DFT results

* CH3Br (space group P21/c): PBEsol+D3(BJ) formation energy -0.26 eV/atom
* Cu3AgZn2Si2S8 (space group C2): r²SCAN formation energy -0.65 eV/atom
* CdHgMn2S4 (space group I-42m, No. 121): GGA-PBEsol formation energy -0.40 eV/atom
* Ba2SrTe4Y (space group P2/m, No. 10): r2SCAN+SOC formation energy -1.92 eV/atom
* Zr4CdC2As (space group P-6m2): r2SCAN+rVV10 (remark: doubtful: it includes the strain energy of another functional's geometry) formation energy -0.91 eV/atom
* C4MoNbSi2 (space group P3m1, No. 156), P3m1 chemical order, 20% hetero-pairs: r²SCAN formation energy 0.04 eV/atom
* URhSb (space group F-43m): MACE-MPA-0 (machine-learned potential) formation energy -0.52 eV/atom
* HfPo (space group P63/mmc): PET-MAD-S 1.6 (machine-learned potential) formation energy 0.01 eV/atom
* FO3SeY (space group P-1, No. 2): vdW-DF-cx (remark: doubtful: it includes the strain energy of another functional's geometry) formation energy -2.36 eV/atom
* AgPSe (space group Pnma, No. 62): r2SCAN+D3(BJ) (remark: doubtful: it includes the strain energy of another functional's geometry) formation energy -0.06 eV/atom
* Pt4SSe9Sn (space group P3m1, No. 156): HSE (remark: doubtful: it includes the strain energy of another functional's geometry) formation energy -0.46 eV/atom
* P2Pd2Y (space group P4/nmm, No. 129): GGA-PBEsol formation energy -0.97 eV/atom